Calculated properties

| Crystal | Symmetry | Theory | Lattice constant a [Å] | Lattice constant b [Å] | Lattice constant c [Å] | Density [g/cm³] | Mean distance to the nearest neighbour [Å] | Shortest distance between two atoms [Å] |
|---|---|---|---|---|---|---|---|---|
| Au7Zn2Ga2 | Imm2 | DFT-r2SCAN | 4.212 | 12.54 | 7.023 | 14.76 | 2.670 | 2.638 |